Relaxed structures from a DFT study of interstitial H in amorphous In-Ta oxide (In:Ta = 5:1)

They can include metastable forms and reference structures, such as a clean host or a free molecule. Learned potentials proposed many of the starting structures, and made any amorphous part.

A periodic cell (HIn50O100Ta10, charge -1), relaxed in r2SCAN:
161
Lattice="12.8023 0 0 0 12.8023 0 0 0 12.8023" pbc="T T T"
O 4.879 9.701 0.017
O 5.793 1.444 0.081
In 10.571 5.789 0.055
O 6.25 6.799 0.07
In 7.816 2.012 0.25
O 2.158 2.992 0.225
O 11.487 0.936 0.304
O 12.115 4.309 0.259
In 0.795 1.294 0.421
Ta 4.092 2.058 0.381
O 3.044 0.442 0.45
O 8.556 5.7 0.546
In 2.783 5.358 0.628
O 3.062 7.437 0.746
H 12.462 7.13 0.82
O 9.639 2.997 0.986
O 8.938 0.258 1.092
O 6.367 11.583 1.173
O 0.263 6.561 1.329
In 7.763 7.709 1.303
O 2.703 10.273 1.264
In 5.936 5.163 1.353
O 0.114 10.788 1.52
O 7.017 3.333 1.803
O 9.754 8.179 1.877
In 10.971 9.964 1.998
In 10.493 1.426 2.1
Ta 12.605 4.585 2.116
In 4.821 10.518 2.13
O 4.356 2.379 2.235
O 10.706 5.441 2.175
O 1.675 4.653 2.321
In 1.465 8.091 2.277
O 0.923 0.408 2.383
In 8.83 4.399 2.395
O 4.178 5.533 2.391
O 6.424 8.868 2.396
O 12.323 2.766 2.519
Ta 1.789 11.485 2.521
In 7.949 11.862 2.577
O 7.342 5.822 2.949
O 12.315 8.601 3.127
O 3.491 12.07 3.148
O 9.638 10.897 3.269
O 7.939 1.038 3.418
In 6.166 2.112 3.364
In 10.799 7.164 3.449
In 3.469 3.927 3.546
O 4.304 9.405 3.795
O 12.357 5.366 3.958
O 1.485 10.33 3.952
O 6.633 10.962 3.999
O 10.814 0.922 4.059
O 9.536 3.252 4.063
In 3.428 7.281 4.081
In 0.393 1.626 4.155
O 2.421 2.354 4.268
Ta 6.367 8.907 4.314
O 5.488 3.727 4.466
O 8.043 8.223 4.641
O 5.447 7.202 4.782
In 6.566 5.464 4.907
O 9.882 6.077 4.987
O 5.555 0.999 5.132
Ta 9.096 1.374 5.064
O 3.002 5.314 5.123
In 3.385 0.788 5.209
O 10.608 8.544 5.188
In 10.857 4.232 5.325
In 12.765 9.177 5.271
O 11.829 11.036 5.309
O 1.335 0.205 5.362
In 3.123 10.242 5.44
In 9.816 10.696 5.423
O 12.758 3.201 5.506
In 0.952 5.331 5.507
O 8.533 12.411 5.635
O 7.81 2.451 5.921
In 6.245 11.814 5.923
O 3.133 8.233 5.956
O 0.255 7.234 6.054
O 5.891 9.619 6.082
Ta 9.239 7.527 6.227
O 4.083 11.885 6.218
O 7.732 6.305 6.444
O 10.297 1.719 6.574
In 5.909 2.575 6.646
O 1.367 10.21 6.71
In 0.184 12.005 6.734
O 5.694 4.651 6.904
O 8.87 9.387 6.892
O 3.786 2.412 6.954
In 3.557 4.652 7.175
O 11.481 4.582 7.309
In 4.76 8.245 7.265
O 1.474 4.739 7.459
In 0.178 3.045 7.638
O 10.658 11.821 7.691
O 12.494 0.973 7.844
O 10.088 6.882 7.78
In 12.326 7.128 7.948
O 11.786 9.222 7.883
O 6.648 11.482 7.996
O 4.107 6.466 8.095
Ta 10.382 0.943 8.318
In 6.783 5.812 8.264
O 6.516 7.922 8.524
O 3.857 9.705 8.467
O 8.569 0.93 8.618
In 7.705 9.726 8.589
In 1.841 9.866 8.815
In 3.663 1.761 8.939
O 5.835 2.454 8.945
O 0.384 11.416 8.92
In 10.379 4.909 9.044
O 8.304 4.477 9.051
Ta 11.263 10.526 9.064
O 1.576 2.257 9.156
O 10.889 2.569 9.235
In 4.985 11.258 9.175
O 1.345 7.829 9.285
O 3.282 12.562 9.31
O 3.405 4.32 9.583
O 12.04 6.106 9.701
O 9.522 9.965 9.743
In 7.872 2.454 9.753
In 2.931 6.436 9.766
In 0.312 0.605 9.9
O 11.055 12.554 10.107
O 6.068 5.695 10.253
O 6.426 9.813 10.386
O 12.125 9.607 10.556
In 5.151 3.82 10.692
O 8.359 7.374 10.828
In 1.805 3.505 10.929
In 6.186 7.771 10.91
O 3.983 7.822 10.986
O 2.534 10.24 11.019
O 3.756 2.112 11.077
In 0.162 7.43 11.067
O 10.041 4.622 11.159
O 5.182 11.903 11.208
O 0.102 2.27 11.312
In 7.981 5.359 11.31
O 9.158 1.678 11.378
In 3.126 12.251 11.418
O 7.094 3.429 11.488
O 1.788 5.634 11.458
O 7.992 11.922 11.525
In 9.628 8.921 11.619
O 0.968 12.453 11.716
In 10.926 2.796 11.872
In 9.949 12.517 12.013
Ta 6.625 10.906 12.128
O 11.217 7.607 12.232
In 0.12 10.551 12.241
Ta 3.208 8.919 12.355
O 1.121 8.683 12.524
O 7.818 9.405 12.684
O 10.669 10.568 12.695
O 4.513 4.15 12.76

A periodic cell (HIn50O100Ta10, charge -1), relaxed in HSE06:
161
Lattice="12.8023 0 0 0 12.8023 0 0 0 12.8023" pbc="T T T"
O 4.797 9.713 0.031
O 5.808 1.438 0.084
In 10.6 5.788 0.068
O 6.277 6.763 0.082
O 2.159 2.939 0.221
O 11.493 0.946 0.315
In 7.813 2.028 0.277
O 12.126 4.307 0.279
O 3.06 0.429 0.383
In 0.803 1.265 0.401
Ta 4.109 2.043 0.378
O 8.594 5.715 0.547
In 2.794 5.319 0.613
O 2.996 7.39 0.709
H 12.548 7.128 0.775
O 9.646 3.006 0.994
O 8.933 0.281 1.113
O 6.407 11.504 1.175
In 7.774 7.682 1.339
O 2.553 10.043 1.299
In 5.943 5.14 1.358
O 0.275 6.573 1.365
O 0.064 10.848 1.482
O 7.028 3.336 1.827
O 9.769 8.174 1.902
In 10.957 9.963 1.986
In 10.503 1.445 2.097
Ta 12.619 4.579 2.121
In 4.822 10.428 2.085
O 4.372 2.379 2.227
O 10.728 5.439 2.185
O 1.686 4.623 2.303
In 1.521 8.059 2.309
O 0.977 0.413 2.385
In 8.845 4.407 2.398
O 4.185 5.518 2.358
O 6.419 8.83 2.418
Ta 1.78 11.448 2.473
O 12.333 2.768 2.556
In 7.945 11.872 2.585
O 7.354 5.82 2.94
O 3.53 11.954 2.876
O 12.359 8.635 3.124
O 9.626 10.885 3.256
O 7.867 1.024 3.443
In 6.14 2.131 3.409
In 10.865 7.171 3.434
In 3.496 3.956 3.542
O 4.318 9.409 3.812
O 10.702 0.891 4.033
O 12.396 5.375 3.955
O 1.487 10.438 3.99
O 6.673 10.945 4.033
In 0.527 1.673 4.125
O 9.547 3.263 4.06
In 3.431 7.294 4.136
O 2.514 2.365 4.291
Ta 6.352 8.923 4.337
O 5.488 3.771 4.467
O 8.016 8.206 4.66
O 5.444 7.202 4.796
In 6.575 5.484 4.898
O 9.942 6.093 4.968
Ta 9.069 1.371 5.052
O 3.003 5.325 5.129
O 5.556 1.043 5.222
O 10.613 8.56 5.158
In 10.874 4.226 5.309
In 12.757 9.211 5.262
O 11.808 11.054 5.345
In 3.395 0.91 5.445
In 3.121 10.253 5.443
In 9.797 10.704 5.399
O 1.348 0.334 5.493
O 12.774 3.198 5.475
In 0.964 5.358 5.513
O 8.518 12.414 5.644
O 7.808 2.507 5.885
In 6.244 11.823 5.926
O 0.256 7.261 6.044
O 3.134 8.266 5.974
O 5.861 9.617 6.095
Ta 9.251 7.525 6.181
O 4.084 11.892 6.164
O 7.781 6.255 6.419
O 10.258 1.705 6.577
In 5.965 2.615 6.716
O 1.352 10.236 6.699
In 0.168 12.029 6.743
O 5.691 4.683 6.94
O 8.88 9.38 6.87
O 3.82 2.433 7.009
In 3.568 4.684 7.202
O 11.479 4.52 7.301
In 4.737 8.258 7.3
O 1.485 4.7 7.424
In 0.213 3.02 7.59
O 10.092 6.88 7.735
O 10.631 11.843 7.708
O 12.451 0.996 7.872
In 12.277 7.168 7.906
O 11.771 9.249 7.898
O 6.643 11.447 7.989
O 4.011 6.51 8.109
Ta 10.343 0.961 8.319
In 6.852 5.82 8.259
O 6.517 7.907 8.476
O 3.836 9.743 8.463
O 8.537 0.942 8.636
In 7.699 9.694 8.561
In 1.82 9.869 8.789
O 0.371 11.43 8.907
In 3.689 1.801 8.988
O 5.871 2.474 8.963
In 10.405 4.875 9.039
O 8.335 4.482 9.065
Ta 11.226 10.558 9.058
O 1.581 2.233 9.162
In 5.007 11.244 9.189
O 10.811 2.564 9.267
O 1.326 7.846 9.265
O 3.356 12.595 9.311
O 3.439 4.297 9.544
O 12.025 6.135 9.648
O 9.505 9.949 9.724
In 7.896 2.472 9.787
In 2.892 6.422 9.796
In 0.274 0.612 9.908
O 11.032 12.547 10.123
O 6.096 5.7 10.234
O 6.423 9.769 10.386
O 12.092 9.644 10.551
In 5.17 3.856 10.698
O 8.338 7.366 10.799
In 1.823 3.466 10.931
In 6.177 7.745 10.938
In 0.047 7.538 10.964
O 3.972 7.801 11.001
O 2.529 10.241 11.015
O 3.791 2.151 11.087
O 10.072 4.629 11.167
O 5.194 11.868 11.212
O 0.086 2.267 11.305
In 8.011 5.37 11.32
O 9.146 1.673 11.415
O 1.838 5.538 11.449
In 3.132 12.229 11.384
O 7.111 3.456 11.501
In 9.577 8.921 11.605
O 8.002 11.864 11.551
O 0.962 12.443 11.697
In 10.92 2.795 11.88
In 9.933 12.519 12.041
Ta 6.621 10.87 12.13
O 11.16 7.607 12.193
In 0.096 10.555 12.232
Ta 3.138 8.888 12.347
O 1.071 8.654 12.412
O 7.781 9.34 12.68
O 10.632 10.558 12.692
O 4.523 4.127 12.762

A periodic cell (In50O100Ta10), relaxed in r2SCAN:
160
Lattice="12.8023 0 0 0 12.8023 0 0 0 12.8023" pbc="T T T"
O 5.748 1.539 0.129
O 4.41 4.311 0.104
In 10.754 5.879 0.122
O 6.292 6.796 0.137
O 4.942 9.661 0.096
O 2.099 3.048 0.239
O 11.482 0.944 0.315
In 7.781 2.053 0.313
O 12.109 4.217 0.314
In 0.766 1.365 0.436
Ta 4.053 2.176 0.441
O 3.006 0.565 0.486
O 8.698 5.798 0.558
In 2.613 5.59 0.746
O 2.657 10.55 0.95
O 9.614 3.03 0.976
O 8.937 0.31 1.123
O 2.868 7.755 1.096
O 0.418 6.346 1.212
O 6.431 11.601 1.167
In 7.851 7.707 1.294
In 5.896 5.223 1.459
O 0.104 10.474 1.514
In 0.878 8.34 1.646
O 7.001 3.403 1.857
O 9.821 8.168 1.924
In 10.872 9.988 2.036
In 10.519 1.522 2.118
Ta 12.686 4.617 2.141
O 10.776 5.435 2.22
In 4.973 10.477 2.164
O 4.359 2.463 2.297
O 0.911 0.291 2.353
In 8.859 4.447 2.368
O 6.551 8.854 2.433
Ta 1.9 11.462 2.45
O 12.419 2.709 2.507
O 1.763 4.54 2.459
O 4.126 5.772 2.5
In 7.964 11.921 2.61
O 7.386 5.859 2.992
O 3.59 11.927 3.095
O 12.341 8.482 3.202
O 9.583 10.871 3.349
O 7.852 1.06 3.444
In 6.153 2.199 3.472
In 10.79 7.122 3.522
In 3.489 3.969 3.594
O 4.326 9.228 3.687
O 1.581 10.174 3.792
O 10.651 0.831 4.04
O 9.634 3.227 3.971
O 12.402 5.34 3.993
O 6.586 10.969 3.976
In 0.563 1.656 4.115
In 3.756 7.181 4.086
Ta 6.501 8.897 4.344
O 2.534 2.355 4.376
O 5.466 3.872 4.447
O 8.171 8.263 4.678
O 5.661 7.193 4.948
Ta 9.069 1.402 5.042
In 6.766 5.398 5.003
O 3.022 5.387 5.129
O 9.893 6.04 5.053
O 1.391 0.18 5.34
O 5.588 1.061 5.285
In 10.888 4.178 5.332
O 10.691 8.518 5.257
In 0.022 9.166 5.263
In 3.149 10.224 5.322
O 11.873 11.031 5.258
In 3.418 0.877 5.482
O -0.001 3.155 5.5
In 0.974 5.336 5.545
In 9.857 10.772 5.507
O 8.477 12.453 5.669
O 7.798 2.692 5.75
O 3.145 8.195 5.813
In 6.244 11.83 5.945
O 5.893 9.647 6.05
O 0.323 7.243 6.086
O 4.082 11.841 6.179
Ta 9.331 7.556 6.304
O 7.837 6.325 6.538
O 10.241 1.783 6.565
O 1.41 10.222 6.637
In 0.19 12.025 6.704
In 6.036 2.57 6.818
O 8.903 9.415 6.927
O 5.761 4.657 6.971
O 3.855 2.43 7.062
In 3.623 4.67 7.196
In 4.77 8.251 7.21
O 11.532 4.564 7.301
O 1.549 4.709 7.451
In 0.239 3.046 7.632
O 10.651 11.866 7.621
O 12.484 1.006 7.832
O 10.181 6.912 7.853
O 11.825 9.266 7.869
In 12.381 7.169 7.973
O 6.585 11.477 8.034
O 4.085 6.514 8.082
Ta 10.363 0.996 8.311
In 6.838 5.857 8.326
O 3.846 9.692 8.421
O 6.493 7.955 8.507
O 8.545 1.009 8.601
In 7.665 9.74 8.592
In 1.832 9.886 8.754
O 0.404 11.45 8.871
O 5.874 2.481 9.021
Ta 11.236 10.571 9.026
In 3.716 1.816 9.064
O 8.347 4.507 9.114
In 10.439 4.896 9.055
O 1.611 2.279 9.187
O 10.855 2.595 9.247
O 1.347 7.876 9.299
In 4.936 11.228 9.251
O 3.308 12.617 9.416
O 3.417 4.392 9.644
O 12.16 6.028 9.671
O 9.495 10.005 9.697
In 7.878 2.498 9.832
In 2.944 6.489 9.774
In 0.332 0.625 9.889
O 11.043 12.582 10.066
O 6.098 5.748 10.295
O 6.385 9.808 10.422
O 12.065 9.71 10.528
In 5.144 3.954 10.832
O 8.339 7.413 10.799
In 1.783 3.571 10.965
In 6.197 7.78 10.989
O 2.728 10.238 10.962
In 0.175 7.347 11.079
O 3.795 2.257 11.153
O 10.131 4.71 11.193
O 3.975 7.724 11.172
O 0.086 2.283 11.292
O 5.187 11.91 11.29
O 9.136 1.72 11.412
In 8.077 5.4 11.356
O 1.783 5.728 11.489
O 8.015 11.934 11.485
In 3.131 12.254 11.536
O 7.099 3.514 11.567
In 9.628 8.959 11.554
O 0.966 12.452 11.725
In 10.917 2.842 11.887
In 9.934 12.578 12.025
O 11.209 7.692 12.143
Ta 6.667 10.927 12.133
In 0.001 10.637 12.208
O 1.116 8.763 12.347
Ta 3.246 9.013 12.375
O 7.857 9.413 12.685
O 10.632 10.632 12.723
